Calculations on a (100)-oriented SnGeO₄ surface (space group #82) with r2SCAN+rVV10 yield an IP of 8.51 eV.